Calculated properties

r2SCAN+rVV10 predicts that CrO$_2$(110) [P4$_2$/mnm] on Mo$_3$B$_2$(100) [P4/mbm] has an interface separation energy of 4.58 J m⁻², a shortest interatomic distance across the interface of 1.37 Å and a contact potential difference V$_{CPD}$ of 1.58 eV.
r2SCAN+rVV10 predicts that PbS(110) [Fm$\bar{3}$m] on MnO(100) [Fm$\bar{3}$m] has an interface separation energy of 0.713 J m⁻², a shortest interatomic distance across the interface of 2.61 Å and an interface dipole barrier of 0.0687 eV.
r2SCAN+rVV10 gives BaSiF$_6$(11$\bar{2}$0) [R$\bar{3}$m] on SnSe(100) [Pnma] an interface separation energy of 0.267 J m⁻², a shortest interatomic distance across the interface of 3.10 Å and an interface dipole barrier of 0.103 eV.
r2SCAN+rVV10 predicts that P63/mmc Co(0001) on F-43m GaP(111)B (remark: this method failed a lab check: work of separation) has an interface separation energy of 2.90 J m⁻².